First-principles data

* α-Al2O3 [#167], Bi incorporated on the Al sublattice, uncharged: DFT-PBEsol Bi-O bond length (3 nearest O atoms) 2.14 Å, k_stretch(Bi–O) for the 3 nearest O atoms 12.7 eV/Å², distance from Bi to each of its 4th through 6th closest O neighbors 2.34 Å, Bi–O stretching force constant for the 4th to 6th nearest O atoms 3.4 eV/Å²